Calculated properties

LDA gives LaAl (space group Pm-3m, cubic) an average DOS within approximately ±0.2 eV of the Fermi level of 0.508 states/eV per atom and a ⟨vF⟩ of 3.858 10⁵ m/s. r2SCAN+rVV10 gives Nb4MoAl (space group P4/mmm, tetragonal) an average DOS within approximately ±0.2 eV of the Fermi level of 0.553 states/eV per atom. r2SCAN predicts that Na2Rh (space group Fm-3m, cubic) has an average DOS within approximately ±0.2 eV of the Fermi level of 1.362 states/eV per atom, a ⟨vF⟩ of 1.180 10⁵ m/s, a spin polarization near EF of -95.21 % and a largest on-site spin moment of 1.101 μ_B. HSE06 gives MgHfRhGa (space group F-43m) an average DOS within approximately ±0.2 eV of the Fermi level of 0.409 states/eV per atom, a ⟨vF⟩ of 5.750 10⁵ m/s, a G_VRH of 42.39 GPa, a Hill Young's modulus EH of 114.5 GPa, an elastic modulus C11 of 155.6 GPa and an elastic modulus C12 of 113.8 GPa. r2SCAN+SOC gives MgAuPtAl (space group F-43m, cubic) an average DOS within approximately ±0.2 eV of the Fermi level of 0.277 states/eV per atom and a ⟨vF⟩ of 11.46 10⁵ m/s. PBEsol gives TiPdS2 (space group P-6m2, hexagonal) an average DOS within approximately ±0.2 eV of the Fermi level of 0.740 states/eV per atom, a ⟨vF⟩ of 2.912 10⁵ m/s, a G_VRH of 35.95 GPa, a Hill Young's modulus EH of 96.58 GPa, an elastic modulus C11 of 124.7 GPa and an elastic modulus C12 of 51.40 GPa. SCAN+rVV10 gives ordered Mn2Ga0.5Al0.5 (space group Cmmm, orthorhombic) (-3.6% biaxial strain in the (001) plane) an average DOS within approximately ±0.2 eV of the Fermi level of 0.941 states/eV per atom. r2SCAN gives Pt3Ag2Cu (space group P-3m1, trigonal) (+2% uniaxial strain along [11-20], other dimensions held) an average DOS within approximately ±0.2 eV of the Fermi level of 0.408 states/eV per atom, an E(ε) − E(0) of 5.769 meV atom⁻¹ and a uniaxial tensile stress (negative in compression) of 5.798 GPa. rSCAN gives 1T-hafnium ditelluride (space group P-3m1, trigonal) (at 1 GPa) an average DOS within approximately ±0.2 eV of the Fermi level of 0.193 states/eV per atom and a ⟨vF⟩ of 3.958 10⁵ m/s. r2SCAN+D3(BJ) gives MgRh5 (space group R32, rhombohedral) an average DOS within approximately ±0.2 eV of the Fermi level of 1.348 states/eV per atom. MS-B86bl predicts that In3Ga2N4As (space group R3m, rhombohedral) (+2.25% uniaxial strain along [0001]) has an average DOS within approximately ±0.2 eV of the Fermi level of 0.037 states/eV per atom. PBEsol gives Cu4Si (space group I-42m, tetragonal) an average DOS within approximately ±0.2 eV of the Fermi level of 0.165 states/eV per atom, an elastic modulus C11 of 126.7 GPa, an elastic modulus C12 of 138.9 GPa, an elastic modulus C13 of 129.3 GPa, an elastic modulus C33 of 178.5 GPa and an elastic modulus C44 of 31.06 GPa. HSE06 gives SrAu2As2 (space group I4/mmm, tetragonal) (on the lattice of SrPd2As2) an average DOS within approximately ±0.2 eV of the Fermi level of 0.276 states/eV per atom. r2SCAN predicts that ordered Hf0.5Zr0.5PtGa2 (space group Amm2, orthorhombic) (at 8 GPa) has an average DOS within approximately ±0.2 eV of the Fermi level of 0.319 states/eV per atom. r2SCAN predicts that ordered HfSiTe0.5Se0.5 (space group P4mm, tetragonal) has an average DOS within approximately ±0.2 eV of the Fermi level of 0.165 states/eV per atom, a G_VRH of 45.72 GPa, a Hill Young's modulus EH of 105.6 GPa, an elastic modulus C11 of 217.1 GPa, an elastic modulus C12 of 42.04 GPa and an elastic modulus C13 of 25.66 GPa. revTPSS gives ScRhPt2 (space group P4/mmm) an average DOS within approximately ±0.2 eV of the Fermi level of 0.796 states/eV per atom and a ⟨vF⟩ of 4.405 10⁵ m/s.